| Compound | Space group | System | Theory | Remark | Result |
|---|---|---|---|---|---|
| zinc-blende CdS | F-43m | interstitial Mg | DD-RSH-CAM | a further charge may be stable; a lower state may be missing; this method missed its lab check | highest stable charge q 2 e; lowest stable net charge 0.00 e |
| diamond (carbon) | - | substitutional P dopant | r2SCAN with HSE06 band edges | a further charge may be stable; this method missed its lab check | highest stable charge q 1 e; lowest stable net charge 0.00 e |
| ordered Hf0.5Zr0.5O2 | No. 2 | substitutional As on the Hf site, ordered alloy | r2SCAN with HSE06 band edges | this method missed its lab check | highest stable charge q 1 e; lowest stable net charge -1 e |
| YAG (yttrium aluminium garnet) | - | substitutional Ti on the Y site | HSE06 hybrid DFT | this method missed its lab check | highest stable charge q 1 e; lowest stable net charge -1 e |
| monoclinic zirconium oxide | No. 14 | substitutional Ru on the Zr site | HSE06 hybrid DFT | a charge may not be stable; the carriers may be the host's own | highest stable charge q 3 e |
| zinc blende Ge0.5Si0.5 | No. 216 | substitutional Gd on the Ge site | DD-RSH-CAM | this method missed its lab check | highest stable charge q 1 e; lowest stable net charge -1 e |
| hexagonal lanthanum(III) oxide | - | Ru interstitial defect | DD-RSH-CAM | a lower state may be missing; a further charge may be stable; this method missed its lab check | highest stable charge q 5 e; lowest stable net charge 0.00 e |
| 3R-molybdenum(IV) sulfide | - | F interstitial defect | HSE06 hybrid DFT | a lower state may be missing; this method missed its lab check | highest stable charge q 1 e; lowest stable net charge -1 e |
| α-aluminum trifluoride | No. 167 | Ni interstitial defect | HSE06 hybrid DFT | a lower state may be missing; a further charge may be stable; this method missed its lab check | highest stable charge q 2 e; lowest stable net charge -2 e |
| CuAu-ordered Ga0.5Al0.5As | - | substitutional Si on the Al site, ordered alloy | HSE06 hybrid DFT | this method missed its lab check | highest stable charge q 1 e; lowest stable net charge 0.00 e |
| B1 magnesium monoxide | - | F interstitial defect | HSE06 hybrid DFT | a lower state may be missing; the guest may have taken a host atom's site; a charge may not be stable; a further charge may be stable; this method missed its lab check | highest stable charge q 1 e |
| zinc blende ZnSe | No. 216 | Cu interstitial defect | r2SCAN with HSE06 band edges | a lower state may be missing | highest stable charge q 1 e; lowest stable net charge 0.00 e |
| cubic boron monoarsenide | No. 216 | Cu interstitial defect | DD-RSH-CAM | a lower state may be missing; this method missed its lab check | highest stable charge q 1 e; lowest stable net charge 0.00 e |
| B-tantalum(V) oxide | No. 15 | substitutional Pt on the Ta site | HSE06 hybrid DFT | the carriers may be the host's own; a charge may not be stable; a further charge may be stable | highest stable charge q 3 e |
| B4 zinc monoxide | - | H interstitial defect | r2SCAN with HSE06 band edges | - | highest stable charge q 1 e; lowest stable net charge 0.00 e |
| polar orthorhombic hafnium dioxide | No. 29 | H interstitial defect | r2SCAN with HSE06 band edges | a lower state may be missing | highest stable charge q 1 e; lowest stable net charge -1 e |
| 2H-WSe2 | P63/mmc | interstitial Fe | HSE06 hybrid DFT | a lower state may be missing; a charge may not be stable; this method missed its lab check | highest stable charge q 2 e |
| tetragonal barium titanium oxide | - | substitutional As on the Ba site | DD-RSH-CAM | the perfect host is probably unstable at 0 K; the carriers may be the host's own; a charge may not be stable; a further charge may be stable | highest stable charge q 3 e |
| zinc blende aluminum monophosphide | - | Cu interstitial defect | HSE06 hybrid DFT | a lower state may be missing; this method missed its lab check | highest stable charge q 1 e; lowest stable net charge 0.00 e |
| C-type yttrium(III) oxide | - | W interstitial defect | r2SCAN with HSE06 band edges | a lower state may be missing; a further charge may be stable | highest stable charge q 6 e; lowest stable net charge 0.00 e |
| wurtzite GaN | P63mc | K on Ga's site | HSE06 hybrid DFT | - | highest stable charge q 1 e; lowest stable net charge -2 e |
| ordered In0.125Al0.875N | No. 8 | Si interstitial defect, ordered alloy | DD-RSH-CAM | a lower state may be missing; the guest may have taken a host atom's site; this method missed its lab check | highest stable charge q 4 e |
| wurtzite aluminium nitride | - | substitutional Fe on the Al site | HSE06 hybrid DFT | this method missed its lab check | highest stable charge q 1 e; lowest stable net charge -1 e |
| arsenic(III) selenide (As2Se3) | No. 12 | substitutional H on the Se site, Wyckoff position 4i, 3-fold coordinated by As, average bond length 2.64 Å | HSE06 hybrid DFT | this method missed its lab check | highest stable charge q 1 e; lowest stable net charge -1 e |